Task: estimate the LAK with a full core hole on r2SCAN geometries result for an O atom (neighbours Ga at 1.85 Å (which has 4 O), Zn at 2.05 Å (4 O), Zn at 2.13 Å (5 O), In at 2.15 Å (5 O); 3.01 Å from the defect) at an O vacancy (charge 0; the missing O was bonded to 1 In, 1 Ga and 1 Zn; nearest metals Ga at 1.8 Å, In at 2.1 Å, Zn at 2.4 Å, Ga at 2.8 Å and Ga at 3.2 Å) in InGaZnO4 in the amorphous state (1 eV broadening, energy scale calibrated to ZnO's measured peak) (remark: not checked against measurements; a learned potential made the glass; it may ionize in a larger cell).
Answer: oxygen K-edge photoabsorption cross section at peak 1 of 5 1.12 Mb, oxygen K-edge photoabsorption cross section at peak 2 of 5 1.06 Mb, O K-edge XAS peak height (absolute cross section, 3rd of 5 peaks) 0.70 Mb, absolute height of the 4th of 5 oxygen K-edge XAS peaks 0.56 Mb and absolute height of the 5th of 5 oxygen K-edge XAS peaks 0.45 Mb